{"compound": "diffusion of the interstitial N along the coincidence interface of tetragonal MoSi2(110) with β-Si3N4(0001)", "system": "matched at 3:1 surface cells, rotated by 29.9°, Si3N4 strained by 3.1% and 2.8%", "method": "RPBE", "remark": "the same calculation in r2SCAN missed its lab check; an idealized interface", "E_segr vs the same defect in bulk MoSi2 (<0 = bound) [eV]": -3.89}